{"formula": "Ir_Cu in CuAl2(001) (θ phase, Al-terminated, site depth 1.0 Å)", "xc": "BEEF-vdW on rescaled rev-vdW-DF2 geometries", "remark": "the same calculation in rev-vdW-DF2 missed its lab check on pure metals", "substitutional energy of Ir at the Cu site (μ_Ir and μ_Cu from the pure solids) [eV]": -1.87, "energy of the impurity at this site relative to the same kind of site 3.5 Å deep (negative means more stable here) [eV]": -0.15}
{"formula": "TaSi2(10-12) slab with one Ge atom substituted at the Ta site 4.2 Å below its Si-terminated surface", "xc": "BEEF-vdW on rescaled rev-vdW-DF2 geometries", "remark": "the same calculation in rev-vdW-DF2 missed its lab check on pure metals", "substitutional energy of Ge at the Ta site (μ_Ge and μ_Ta from the pure solids) [eV]": 4.50}
{"formula": "Sb in place of one Co atom 4.1 Å below the Al/Co-terminated CoAl(110) surface", "xc": "BEEF-vdW on rescaled rev-vdW-DF2 geometries", "remark": "the same calculation in rev-vdW-DF2 missed its lab check on pure metals", "E_f(Sb_Co) vs. SbH3(g) − 3/2 H2(g) and FM solid Co [eV]": 3.17}
{"formula": "substitutional Ta at the Si site 2.1 Å below the Ru/Si-terminated CsCl-type RuSi(110) surface", "xc": "r2SCAN+rVV10 on rescaled rev-vdW-DF2 geometries", "remark": "the same calculation in rev-vdW-DF2 missed its lab check on pure metals", "substitutional energy of Ta at the Si site (μ_Ta and μ_Si from the pure solids) [eV]": 0.07, "energy of the impurity at this site relative to the same kind of site 4.2 Å deep (negative means more stable here) [eV]": -0.36}
{"formula": "B in place of one Si atom 2.8 Å below the Si/Ti-terminated C54-TiSi2(131) surface", "case": "axes a < b < c", "xc": "rev-vdW-DF2", "remark": "this method missed its lab check on pure metals", "ΔE_sub (B from BH3(g) − 3/2 H2(g), Si to Si(s)) [eV]": 0.39, "energy of the impurity at this site relative to the same kind of site 4.6 Å deep (negative means more stable here) [eV]": -0.20}
{"formula": "Mo on W's site in amorphous W50Si20N30", "case": "mean over sites", "xc": "RPBE on r2SCAN geometries", "remark": "not checked against measurements; a learned potential made the glass", "substitution energy relative to bulk Mo and bulk W [eV]": -0.30}
{"formula": "carbon incorporated at one Al lattice site 4.0 Å beneath the Al3Ta(110) surface (Al-terminated)", "case": "C displaced from the lattice site after relaxation", "xc": "RPBE on rescaled rev-vdW-DF2 geometries", "remark": "the same calculation in rev-vdW-DF2 missed its lab check on pure metals", "substitution energy of C for Al (C referenced to gas-phase CH4 minus 2 H2, Al to solid Al) [eV]": 3.46}
{"formula": "Pt_Al in IrAl(110) (top surface layer, Al/Ir-terminated)", "xc": "BEEF-vdW on rescaled rev-vdW-DF2 geometries", "remark": "the same calculation in rev-vdW-DF2 missed its lab check on pure metals", "substitutional energy of Pt at the Al site (μ_Pt and μ_Al from the pure solids) [eV]": 2.07, "energy of the impurity at this site relative to the same kind of site 4.4 Å deep (negative means more stable here) [eV]": -1.32}
{"formula": "Al_Ta in a-TaN", "case": "average over sites", "xc": "DFT (r2SCAN)", "remark": "not checked against measurements; a learned potential made the glass", "substitution energy relative to bulk Al and bulk Ta [eV]": 0.64}
{"formula": "Pt in place of one Ir atom 2.2 Å below the Ir(111) surface", "xc": "rev-vdW-DF2", "remark": "this method missed its lab check on pure metals", "substitutional energy of Pt at the Ir site (μ_Pt and μ_Ir from the pure solids) [eV]": 0.28, "energy of the impurity at this site relative to the same kind of site 4.4 Å deep (negative means more stable here) [eV]": 0.07}
{"formula": "Sn in place of one Co atom 0.9 Å below the Co/Si-terminated CoSi(100) surface", "case": "Sn relaxes off the site", "xc": "rev-vdW-DF2", "remark": "this method missed its lab check on pure metals; the clean slab may be magnetic", "substitution energy (Sn taken from solid α-Sn, Co returned to ferromagnetic solid Co) [eV]": 0.40}
{"formula": "Rh(110) slab with a single Hf-for-Rh substitution at 1.2 Å depth", "xc": "BEEF-vdW on rescaled rev-vdW-DF2 geometries", "remark": "the same calculation in rev-vdW-DF2 missed its lab check on pure metals", "substitutional energy of Hf at the Rh site (μ_Hf and μ_Rh from the pure solids) [eV]": -2.86, "energy of the impurity at this site relative to the same kind of site 5.2 Å deep (negative means more stable here) [eV]": -0.30}
{"formula": "CoSi2(111) slab with one Mo atom substituted at the Co site 3.8 Å below its Si-terminated surface", "xc": "BEEF-vdW on rescaled rev-vdW-DF2 geometries", "remark": "the same calculation in rev-vdW-DF2 missed its lab check on pure metals; the thin clean slab is slightly more stable with its upper planes slid; a whole plane shifted sideways, so it may depend on the slab's size", "ΔE for host + Mo(s) → host with Mo replacing one Co + Co(s, ferromagnetic) [eV]": 2.11}
{"formula": "Pt in place of one Al atom in the top plane of the Al-terminated RuAl(100) surface", "xc": "rev-vdW-DF2", "remark": "this method missed its lab check on pure metals", "substitutional energy of Pt at the Al site (μ_Pt and μ_Al from the pure solids) [eV]": 1.21, "energy of the impurity at this site relative to the same kind of site 5.8 Å deep (negative means more stable here) [eV]": -0.63}
{"formula": "δ-Ni2Si(100) slab in which one Si atom 3.1 Å below the Ni-terminated surface is replaced by Hf", "case": "indices refer to a cell with b < a < c", "xc": "BEEF-vdW on rescaled rev-vdW-DF2 geometries", "remark": "the same calculation in rev-vdW-DF2 missed its lab check on pure metals; the clean slab may be magnetic; metastable, as a structure with a displaced host atom lies lower", "substitutional energy of Hf at the Si site (μ_Hf and μ_Si from the pure solids) [eV]": 0.91}
{"formula": "As-doped W(100) (one substitutional As in the topmost layer)", "xc": "rev-vdW-DF2", "remark": "this method missed its lab check on pure metals; metastable, as the impurity lies lower away from the site", "ΔE_sub (As from AsH3(g) − 3/2 H2(g), W to W(s)) [eV]": -2.65, "energy of the impurity at this site relative to the same kind of site 4.6 Å deep (negative means more stable here) [eV]": -3.91}
{"formula": "Mo_W in a-W2C", "case": "average over sites", "xc": "RPBE on r2SCAN geometries", "remark": "not checked against measurements; a learned potential made the glass", "substitution energy relative to bulk Mo and bulk W [eV]": -0.29}
{"formula": "Al-doped Cu(110) (one substitutional Al in the topmost layer)", "xc": "BEEF-vdW on rescaled rev-vdW-DF2 geometries", "remark": "the same calculation in rev-vdW-DF2 missed its lab check on pure metals", "substitutional energy of Al at the Cu site (μ_Al and μ_Cu from the pure solids) [eV]": -0.51, "energy of the impurity at this site relative to the same kind of site 3.7 Å deep (negative means more stable here) [eV]": 0.13}
{"formula": "tin incorporated at one Si lattice site 5.1 Å beneath the PtSi(011) surface (Si-terminated)", "case": "indices refer to a cell with b < a < c", "xc": "BEEF-vdW on rescaled rev-vdW-DF2 geometries", "remark": "the same calculation in rev-vdW-DF2 missed its lab check on pure metals", "E_f(Sn_Si) with μ_Sn from solid α-Sn and μ_Si from solid Si [eV]": 0.93}
{"formula": "Zn in place of one Si atom in the top plane of the Si-terminated hexagonal MoSi2(10-11) surface", "xc": "rev-vdW-DF2", "remark": "this method missed its lab check on pure metals", "substitutional energy of Zn at the Si site (μ_Zn and μ_Si from the pure solids) [eV]": 0.73, "energy of the impurity at this site relative to the same kind of site 4.5 Å deep (negative means more stable here) [eV]": -0.16}
{"formula": "Cu_Mo in a-Mo2C", "case": "average over sites", "xc": "PBEsol on r2SCAN geometries", "remark": "not checked against measurements; a learned potential made the glass", "substitution energy relative to bulk Cu and bulk Mo [eV]": 0.87}
{"formula": "substitutional Ni (Si site, 2.6 Å deep) in Si-terminated RhSi(011) (MnP prototype)", "case": "indices refer to a cell with b < a < c", "xc": "RPBE on rescaled rev-vdW-DF2 geometries", "remark": "the same calculation in rev-vdW-DF2 missed its lab check on pure metals", "formation energy of substitutional Ni with respect to elemental solid Si and ferromagnetic bulk Ni [eV]": 2.57, "energy of the impurity at this site relative to the same kind of site 4.2 Å deep (negative means more stable here) [eV]": -0.02}
{"formula": "Hf_W defect 3.1 Å beneath the Si-terminated surface of tetragonal WSi2(112)", "xc": "rev-vdW-DF2", "remark": "this method missed its lab check on pure metals", "substitutional energy of Hf at the W site (μ_Hf and μ_W from the pure solids) [eV]": 0.02, "energy of the impurity at this site relative to the same kind of site 5.1 Å deep (negative means more stable here) [eV]": -0.26}
{"formula": "Hf_Al defect 4.2 Å beneath the Al/Ni-terminated (110) surface of NiAl", "xc": "r2SCAN+rVV10 on rescaled rev-vdW-DF2 geometries", "remark": "the same calculation in rev-vdW-DF2 missed its lab check on pure metals", "substitutional energy of Hf at the Al site (μ_Hf and μ_Al from the pure solids) [eV]": 0.90}